Calculated properties

orthorhombic PbPtO4 (Pnma) (temperature: 300) was studied in Boltzmann equation in PET-MAD, on a structure that the potential relaxed and DFT didn't, where its κC/(κP + κC) at 300 K (phonon BTE, ML potential) equals 1.00 %, its relative contribution of four-phonon processes to the scattering of heat-carrying modes at 300 K, from the Boltzmann transport equation with a machine-learned potential equals 6.0 %, its thermal-conductivity-weighted median phonon mean free path at 300 K from the BTE with a machine-learning interatomic potential equals 56.1 nm, its κL along a at 300 K (MLIP, BTE) equals 9.36 W/(m·K), its b-axis lattice thermal conductivity at 300 K (machine-learned interatomic potential, phonon BTE) equals 34.98 W/(m·K) and its lattice thermal conductivity along [001] at 300 K obtained by solving the BTE with MLIP force constants equals 4.37 W/(m·K).
Within Boltzmann equation in PET-MAD, on a structure that the potential relaxed and DFT didn't, tetragonal Ag2ZnSnS4 (I-42m) (temperature: 300) is found to have a κC/(κP + κC) at 300 K (phonon BTE, ML potential) of 10.51 %, a relative contribution of four-phonon processes to the scattering of heat-carrying modes at 300 K, from the Boltzmann transport equation with a machine-learned potential of 23.1 %, a thermal-conductivity-weighted median phonon mean free path at 300 K from the BTE with a machine-learning interatomic potential of 8.2 nm, a κL along a at 300 K (MLIP, BTE) of 1.49 W/(m·K), a b-axis lattice thermal conductivity at 300 K (machine-learned interatomic potential, phonon BTE) of 1.49 W/(m·K) and a lattice thermal conductivity along [001] at 300 K obtained by solving the BTE with MLIP force constants of 0.99 W/(m·K).
Within Boltzmann equation in PET-MAD, on a structure that the potential relaxed and DFT didn't, cubic ZnO (F-43m) (temperature: 300, grain: 20) is found to have a κC/(κP + κC) at 300 K (phonon BTE, ML potential) of 1.48 %, a relative contribution of four-phonon processes to the scattering of heat-carrying modes at 300 K, from the Boltzmann transport equation with a machine-learned potential of 14.8 %, a thermal-conductivity-weighted median phonon mean free path at 300 K from the BTE with a machine-learning interatomic potential of 142.5 nm, a κL along a at 300 K (MLIP, BTE) of 65.47 W/(m·K), a b-axis lattice thermal conductivity at 300 K (machine-learned interatomic potential, phonon BTE) of 65.47 W/(m·K) and a lattice thermal conductivity along [001] at 300 K obtained by solving the BTE with MLIP force constants of 65.47 W/(m·K). As measured, ZnO (P63mc) has a thermal conductivity of 54 W/(m K) (single crystal, along c, 300 K). As measured, ZnO (wurtzite, P63mc) has a thermal conductivity of 60 W/(m K) (in the basal plane).
monoclinic Ru2GeSi (P21) (temperature: 300) was studied in Boltzmann equation in PET-MAD, on a structure that the potential relaxed and DFT didn't, where its κC/(κP + κC) at 300 K (phonon BTE, ML potential) equals 2.00 %, its relative contribution of four-phonon processes to the scattering of heat-carrying modes at 300 K, from the Boltzmann transport equation with a machine-learned potential equals 6.8 %, its thermal-conductivity-weighted median phonon mean free path at 300 K from the BTE with a machine-learning interatomic potential equals 35.9 nm, its κL along a at 300 K (MLIP, BTE) equals 6.75 W/(m·K), its b-axis lattice thermal conductivity at 300 K (machine-learned interatomic potential, phonon BTE) equals 7.10 W/(m·K) and its lattice thermal conductivity along [001] at 300 K obtained by solving the BTE with MLIP force constants equals 6.85 W/(m·K).
orthorhombic Be2SiO4 (Pmn21) (temperature: 300) was studied in Boltzmann equation in PET-MAD, on a structure that the potential relaxed and DFT didn't, where its κC/(κP + κC) at 300 K (phonon BTE, ML potential) equals 0.00 %, its relative contribution of four-phonon processes to the scattering of heat-carrying modes at 300 K, from the Boltzmann transport equation with a machine-learned potential equals 2.0 %, its thermal-conductivity-weighted median phonon mean free path at 300 K from the BTE with a machine-learning interatomic potential equals 130.3 nm, its κL along a at 300 K (MLIP, BTE) equals 59.55 W/(m·K), its b-axis lattice thermal conductivity at 300 K (machine-learned interatomic potential, phonon BTE) equals 76.25 W/(m·K) and its lattice thermal conductivity along [001] at 300 K obtained by solving the BTE with MLIP force constants equals 91.93 W/(m·K).
rhombohedral Ba3LaLu2InO9 (R3) (temperature: 300) was studied in Boltzmann equation in PET-MAD, on a structure that the potential relaxed and DFT didn't, where its κC/(κP + κC) at 300 K (phonon BTE, ML potential) equals 40.75 %, its relative contribution of four-phonon processes to the scattering of heat-carrying modes at 300 K, from the Boltzmann transport equation with a machine-learned potential equals 12.1 %, its thermal-conductivity-weighted median phonon mean free path at 300 K from the BTE with a machine-learning interatomic potential equals 6.0 nm, its κL along a at 300 K (MLIP, BTE) equals 1.13 W/(m·K), its b-axis lattice thermal conductivity at 300 K (machine-learned interatomic potential, phonon BTE) equals 1.13 W/(m·K) and its lattice thermal conductivity along [001] at 300 K obtained by solving the BTE with MLIP force constants equals 1.48 W/(m·K).
tetragonal FeSbO4 (I41md) (temperature: 300) was studied in Boltzmann equation in PET-OMat, on a structure that the potential relaxed and DFT didn't, where its κC/(κP + κC) at 300 K (phonon BTE, ML potential) equals 3.06 %, its relative contribution of four-phonon processes to the scattering of heat-carrying modes at 300 K, from the Boltzmann transport equation with a machine-learned potential equals 3.3 %, its thermal-conductivity-weighted median phonon mean free path at 300 K from the BTE with a machine-learning interatomic potential equals 62.9 nm, its κL along a at 300 K (MLIP, BTE) equals 17.60 W/(m·K), its b-axis lattice thermal conductivity at 300 K (machine-learned interatomic potential, phonon BTE) equals 17.60 W/(m·K) and its lattice thermal conductivity along [001] at 300 K obtained by solving the BTE with MLIP force constants equals 25.02 W/(m·K).
Sr5CaAs4 (Fdd2) (temperature: 300) was studied in Boltzmann equation in PET-MAD, on a structure that the potential relaxed and DFT didn't, where its κC/(κP + κC) at 300 K (phonon BTE, ML potential) equals 32.63 %, its relative contribution of four-phonon processes to the scattering of heat-carrying modes at 300 K, from the Boltzmann transport equation with a machine-learned potential equals 6.2 %, its thermal-conductivity-weighted median phonon mean free path at 300 K from the BTE with a machine-learning interatomic potential equals 22.7 nm, its κL along a at 300 K (MLIP, BTE) equals 1.02 W/(m·K), its b-axis lattice thermal conductivity at 300 K (machine-learned interatomic potential, phonon BTE) equals 0.98 W/(m·K) and its lattice thermal conductivity along [001] at 300 K obtained by solving the BTE with MLIP force constants equals 0.85 W/(m·K).